DFT results

diamond cubic Si in Fd-3m, substitutional cadmium impurity (CdSi), charge 0, spin 1, about C3v symmetry, nucleus: Si with 3 Si at 2.31 to 2.34 Å and 1 Cd at 2.57 Å, with the most spin, mean of 3 alike / HSE (remark: the ground state is unsure) / ∫(ρ↑ − ρ↓) dV over the atom's Voronoi cell 0.282 electrons / s-orbital spin population in the atom's PAW sphere 0.011 electrons / spin-up minus spin-down p occupation in the atom's PAW sphere 0.111 electrons / d contribution to the site's PAW-sphere spin magnetisation 0.002 electrons
4H-SiC in P63mc, B on C's site next to interstitial C, 4H polytype, charge 0, spin 1/2, on the quasi-cubic site of C, about Cs symmetry, nucleus: Si with 3 C at 1.86 to 1.88 Å and 1 B at 1.90 Å, 2.56 Å from the atom with the most spin / HSE (remark: this charge is never the stable one) / ∫(ρ↑ − ρ↓) dV over the atom's Voronoi cell 0.069 electrons / s-orbital spin population in the atom's PAW sphere 0.016 electrons / spin-up minus spin-down p occupation in the atom's PAW sphere 0.037 electrons / d contribution to the site's PAW-sphere spin magnetisation 0.006 electrons